Simulation summary

r2SCAN run on silicon carbide (P63mc), Ti_Si at a 90° Si-core Shockley partial on the (0001) basal plane, 4H polytype, Burgers vector 1/3⟨1-100⟩, line along ⟨11-20⟩, glide plane (0001), core structure: glide set, with the double-period reconstruction, one defect per 12.3 Å of line (remark: this method missed its lab check in Si) finished: binding energy to the dislocation in charge state 0 (positive = attractive) = 0.88 eV
r2SCAN run on gallium arsenide (F-43m), Ga-site Si in the core of the 30° Ga-core Shockley partial, Burgers vector 1/6⟨112⟩, line along ⟨110⟩, glide plane (111), core structure: glide set, with its core atoms paired along the line, one defect per 16.0 Å of line (remark: this method missed its lab check in Si; includes the potential of a charged line, which depends on the cell) finished: binding energy to the dislocation in charge state +1 (positive = attractive) = 0.64 eV
r2SCAN run on gallium nitride (P63mc), substitutional H on the N site at a mixed-type threading dislocation with b = a + c, b = 1/3⟨11-23⟩, line direction [0001], slip plane (1-100), lowest-energy core found, one defect every 10.4 Å along the line (remark: this method missed its lab check in Si; may not be converged with the cell's size; the clean core glided as it trapped holes) finished: binding energy to the dislocation (positive = attractive) at a Fermi level 0.5 eV above the VBM = 3.03 eV, binding energy to the dislocation (positive = attractive) at a Fermi level 1.99 eV above the VBM = 3.85 eV
r2SCAN run on silicon (Fd-3m), O on an interstitial site at the Shockley partial with a 90° angle between Burgers vector and dislocation line, Burgers vector 1/6⟨112⟩, line along ⟨110⟩, glide plane (111), core structure: glide set, with the single-period reconstruction, one defect per 15.4 Å of line (remark: this method missed its lab check) finished: binding energy to the dislocation (positive = attractive) at a Fermi level 0.08 eV above the VBM = 0.94 eV, binding energy to the dislocation (positive = attractive) at a Fermi level 0.59 eV above the VBM = 0.94 eV
RPBE on PBEsol geometries run on tungsten (Im-3m), F interstitial at the 1/2⟨111⟩ screw dislocation, 1/2⟨111⟩ dislocation, line along ⟨111⟩, one defect every 8.2 Å along the dislocation (remark: the same calculation in r2SCAN missed its lab check) finished: defect–dislocation binding energy, positive for attraction = 1.44 eV
PBEsol run on iridium (Fm-3m), O_i at the pure edge dislocation, b = (1/2)⟨110⟩,, slip vector 1/2⟨110⟩ on (111), line sense along ⟨112⟩, one defect per 9.4 Å of dislocation length (remark: the same calculation in r2SCAN missed its lab check in other metals) finished: defect–dislocation binding energy, positive for attraction = 2.13 eV
PBEsol run on Cu (Fm-3m), Y on Cu's site at the 1/2⟨110⟩ 60° dislocation, Burgers vector 1/2⟨110⟩, line along ⟨110⟩, glide plane (111), one defect per 7.6 Å of line (remark: the same calculation in r2SCAN missed its lab check) finished: defect–dislocation binding energy, positive for attraction = 0.85 eV
RPBE on PBEsol geometries run on molybdenum (Im-3m), Ni solute substituting for Mo at the edge dislocation with Burgers vector 1/2⟨111⟩, slip vector 1/2⟨111⟩ on (110), line sense along ⟨112⟩, one defect per 7.7 Å of dislocation length (remark: the same calculation in r2SCAN missed its lab check in other metals) finished: defect–dislocation binding energy, positive for attraction = 1.36 eV